Computed values

GaSb [F-43m], Mg on Ga's site at the Ga core of the 30° Shockley partial, Burgers vector 1/6⟨112⟩, line along ⟨110⟩, glide plane (111), core structure: glide set, with its core atoms paired along the line, one defect per 17.3 Å of line | HSE06 on r2SCAN geometries (remark: the same calculation in r2SCAN missed its lab check in Si; includes the potential of a charged line, which depends on the cell; an electronic state is unsure) | segregation energy to the dislocation with EF at VBM + 0.1 eV, sign chosen so that positive means attraction: 0.38 eV | segregation energy to the dislocation with EF at VBM + 0.69 eV, sign chosen so that positive means attraction: 0.22 eV